First-principles data

Compound; Symmetry; System; Method; Remark; Result; observed
ZnGaBi; F-43m; neutral Bi_Ga defect, 24-atom cell, from the pure elements; mBEEF; doubtful: it includes the strain energy of another functional's geometry; E_form 0.43 eV; -
rhombohedral BaTiO3; R3m; Cr substituting for Ti, 25% Cr; SCAN+rVV10; -; "total spin moment m_s of the cell 2 μB; maximum atom-resolved spin moment 1.903 μB"; -
LaBi₂O₄I; P4/mmm; neutral Xeᵢ defect, 32-atom cell, from the pure elements; DFT-PBEsol; -; E_form 6.21 eV; -
NbMoSe₄; C2/m; -; rVV10; -; average DOS within approximately ±0.4 eV of the Fermi level 0.604 states/eV per atom; -
InGa₃Al₂As₆; P1; -; DFT-PBEsol; -; "computed largest E_g near the Fermi energy 0.357 eV; computed E_gap (HOMO-LUMO) 0.357 eV"; -
CoPt₂; Cmcm; (001) facet, 7.6 Å film; DFT (LDA); -; "average DOS within approximately ±0.2 eV of the Fermi level 1.494 states/eV per atom; spin polarization near the Fermi level -47.61 %; maximum atom-resolved spin moment 1.942 μB"; -
MnFe2Pd3Ni3; R32; -; DFT-r2SCAN; -; "average DOS within approximately ±0.4 eV of the Fermi level 0.657 states/eV per atom; spin polarization near the Fermi level -57.42 %; maximum atom-resolved spin moment 3.923 μB; FePdNi–MnPdNi mixing energy (P-6m2 endmembers as reference) -8.576 meV per atom"; -
kesterite Cu₂ZnGeS₄; -; Be_Zn defect, 1 in 4; DFT-r2SCAN; -; energy of substitution -0.35 eV; -
BaAl₂O₄; Ama2; neutral v_Al defect, 42-atom cell; DFT-PBEsol; -; "total spin moment m_s of the cell 3 μB; maximum atom-resolved spin moment 0.567 μB"; -
Pd₃Se₄; C2/m; -; DFT-r2SCAN; -; "density 7.642 g/cm3; mean nearest-neighbour distance 2.548 angstrom; length of lattice vector a 12.86 angstrom; b-axis lattice constant 3.833 angstrom; c 6.396 angstrom; conventional-cell β 118.9 °"; -
Y₄SnSbSeS; P2/m; -; DFT-r2SCAN; -; average volume per atom 26.4 Å^3/atom; -
ScZrRuIr; F-43m; (110) surface, 9.1 Å film; r²SCAN+SOC; -; surface energy per unit area 2.20 J m-2; -
Cs₂CaZn₂Se₂S₂; C2/m; -; DFT-r2SCAN; -; average volume per atom 28.2 Å^3/atom; -
Al₂YBiO₆; Cm; -; DFT-PBEsol; -; average volume per atom 11.6 Å^3/atom; -
Pd₃Ag₁₃; Amm2; Zn_Ag defect (site 4 of 7), 1 in 26; DFT-HSE06; -; average DOS within approximately ±0.4 eV of the Fermi level 0.221 states/eV per atom; -
ordered In₀.₅Ga₀.₅P₀.₂₅As₀.₇₅; Fmm2; neutral v_Ga defect, 32-atom cell; DFT-r2SCAN; -; "average outward displacement of the defect's nearest neighbors -0.172 angstrom; maximum change in position of a host atom 0.238 angstrom"; -
Ti₂C; I4₁/amd; Ga_Ti defect, 1 in 16; rMS-RPBEl; -; average DOS within approximately ±0.4 eV of the Fermi level 0.536 states/eV per atom; -
Ba₂GeNAs; P2₁/m; neutral v_Ba defect (3-fold site), 40-atom cell, from the pure elements; LAK; doubtful: it includes the strain energy of another functional's geometry; E_form 3.38 eV; -
Ca₅Mg; P4/mmm; (110) facet, 11.1 Å film; MEAM (force field); -; surface energy per unit area 0.48 J m-2; -
Cs₄HClBr₂; P2/m; I_Cl defect, 1 in 4; DFT-PBEsol; -; energy of substitution 0.88 eV; -
ordered Sr₂PtCd₃Al₂.₅Ga₁.₅; Fmm2; -; r²SCAN+SOC; doubtful: it includes the strain energy of another functional's geometry; Sr₂PtCd₃Ga₄–Sr₂PtCd₃Al₄ mixing energy (P-4m2 endmembers as reference) -4.299 meV per atom; -
rhombohedral BiFeO₃; R3c; -; MS-PBEl; -; maximum atom-resolved spin moment 3.920 μB; ordered moment 3.8 μB (for Fe, approximate)
Mg₂AgGaSe₄; I-42m; -; MS2; -; electron band mass 0.17 m_0; -
SrZn2GeSi; I4mm; (100) surface, 6.5 Å film; N12; -; work function 3.54 eV; -
Ca₃ZrPd₄; P4/mmm; (110) facet, 9.6 Å film; HISS; -; work function 3.18 eV; -
YSc2Pd4In; R-3m; Hf substituting for Y, 1 in 4; mBEEF; -; energy of substitution 0.03 eV; -
Cs₂ScAgF₆; Fm-3m; neutral Agᵢ defect, 40-atom cell, from the pure elements; DFT-r2SCAN; -; E_form 4.45 eV; -
ordered Mg₀.₅Hg₀.₅SiP₂; I-4; -; HLE17; doubtful; hole effective mass (harmonic mean over directions) 0.421 m_0; -
IrNi₄; I4/m; (100) facet, 8.4 Å film; DFT-r2SCAN; -; net spin moment 0.82 Bohr magnetons per atom; -
Hf₆CuTe₂; P-62m; -; r²SCAN+SOC; -; average DOS within approximately ±0.4 eV of the Fermi level 0.525 states/eV per atom; -
FeCo₂; P-3m1; Ru_Fe defect, 1 in 12; DFT-HSE06; doubtful: the run may have ended in a false, metastable or unconverged electronic or spin state; "average DOS within approximately ±0.4 eV of the Fermi level 0.229 states/eV per atom; spin polarization near the Fermi level -0.16 %; total spin moment m_s of the cell 83.31 μB"; -
Sn₂HfF₈; -; Ga_Sn defect in a sheet, 1 in 8; DFT-HSE06; doubtful; maximum atom-resolved spin moment 0.229 μB; -